crystal  system  theory  remark  result
amorphous SiO2 with 4.1 OH per nm²  reaction O-H* + Hf(OtBu)4 → O-Hf(OtBu)3* + tBuOH (Hf(OtBu)4 = tetrakis(tert-butoxo)hafnium) at a full inhibitor layer of (dimethylamino)trimethylsilane (bound by SiMe3(NMe2) + H* → SiC3H9* + C2H7N; 2.8 per nm²), 1.45 nm² cell  HSE06-D3(BJ)//r2SCAN+rVV10  not checked against measurements; one patch of a glass that a learned potential made; the slab has a lower form  ΔEr for non-interacting reactants going to non-interacting products 1.01 eV
amorphous Si3N4 with 4.3 NH2 and 4.3 NH per nm²  reaction N-H* + BuCCH → N-(BuCCH·H)* (BuCCH = 1-hexyne), 1.16 nm² cell  HSE06-D3(BJ)//r2SCAN+rVV10  not checked against measurements; its edge-sharing tetrahedra may be unusually reactive; one patch of a glass that a learned potential made; the slab has a lower form  E(adsorbed products) − E(separated reactants) -2.00 eV
reaction Ir(cod)(Cp)* + O* → Ir(Cp)* + cyclo[CH(O)CH2CH2CHCHCH2CH2CH]* on Ir(111)  cod: 1,5-cyclooctadiene  optB88-vdW//rev-vdW-DF2  this method puts whole depositions too far uphill  reaction energy for separately adsorbed reactants and products -1.73 eV
the reaction SiBrCl* → SiBr* + Cl* on Si-terminated tetragonal MoSi2(112)  -  RPBE//rev-vdW-DF2  not checked against measurements; the surface itself rearranges  reaction energy for separately adsorbed reactants and products -0.41 eV
the reaction BC* → B* + C* on Rh(111)  -  optB88-vdW//rev-vdW-DF2  not checked against measurements  reaction energy for separately adsorbed reactants and products -0.28 eV
Si(100)-(2×1), with one H on each dimer atom  reaction Si-H* + HfCp2Cl2 → Si-Cl* + HfH(C5H5)2Cl (HfCp2Cl2 = dichlorobis(cyclopentadienyl)hafnium), 1.18 nm² cell  rev-vdW-DF2//r2SCAN+rVV10  not checked against measurements  E(adsorbed products) − E(separated reactants) 0.28 eV; ΔEr for non-interacting reactants going to non-interacting products 0.73 eV; ΔE_des (gaseous product) 0.45 eV
dissociation step *CCO → *CO + *C on the (111) facet of Pt  -  optB88-vdW//rev-vdW-DF2  not checked against measurements  reaction energy for separately adsorbed reactants and products -0.56 eV
the reaction CH3NCH2* → CH2NCH2* + H* on Ni/Si-terminated NiSi(111)  -  rev-vdW-DF2  not checked against measurements  reaction energy for separately adsorbed reactants and products -0.09 eV
a-Al2O3 with a surface OH coverage of 7.2 per nm²  reaction MoCl5 → MoCl4* + Cl* at a full inhibitor layer of hexafluoroacetylacetone (enol) (bound by Hhfac + OH* → C5HO2F6* + H2O; 2.7 per nm²), less one molecule per cell,, slab cell with a surface area of 1.11 nm²  optB88-vdW//r2SCAN+rVV10  not checked against measurements; in the adsorbed product the ligand only bridges to the surface; one patch of a glass that a learned potential made; the slab has a lower form  E(adsorbed products) − E(separated reactants) -0.52 eV
dissociation step Mo(NH2)(HF)F5(ad) → Mo(NH2)F5(ad) + HF(ad) on β-Mo2N(001) with mixed Mo/N termination  -  r2SCAN+rVV10//rev-vdW-DF2  this method puts whole depositions too far uphill; may include the slab's own magnetism  reaction energy for separately adsorbed reactants and products -0.03 eV
organosilicate glass (SiCOH) with CH3/Si = 1/3 (Si30C10O55H30 model)  reaction Si-CH3 + HCl → Si-Cl + CH4 of one molecule with one Si-CH3 bond, at a typical Si–C linkage of 1.83 Å, target Si bonded to 3 O and 1 C, leaving C to 3 H and 1 Si, with Si–C–X angles of 109°, 111° and 112°  r2SCAN+rVV10  this method missed its lab check on reaction energies; the glass is a bond-switching model  ΔEr (free gas + empty glass → reacted glass + free gaseous byproduct, < 0 if favorable) -1.01 eV
reaction Rh(Me-amd)(CO)2* + H* → Rh(CO)2* + HMe-amd* on Al/Rh-terminated RhAl(110)  HMe-amd: N,N'-dimethylacetamidine, Me-amd: N,N'-dimethylacetamidinate  rev-vdW-DF2  this method puts whole depositions too far uphill  reaction energy for separately adsorbed reactants and products -0.24 eV